crystal & system & functional & remark & quadrupole coupling C_Q of ¹⁷O [MHz] & field-gradient asymmetry η \\
\hline
low-density non-crystalline InGaZnO4 (mass density 4.75 g/cm³) & O atom (neighbours Ga at 1.85 Å (which has 3 O), Ga at 1.87 Å (5 O), Zn at 1.90 Å (4 O); 2.91 Å from the defect) at interstitial H (charge -1; as H on metal; nearest metals Ga at 1.5 Å, In at 3.0 Å, Ga at 3.2 Å, Ga at 3.4 Å and Ga at 3.5 Å) & HSE06 on r2SCAN geometries & such values missed their lab check; a learned potential made the glass; usually not the lowest form at this charge & 6.36 & 0.22 \\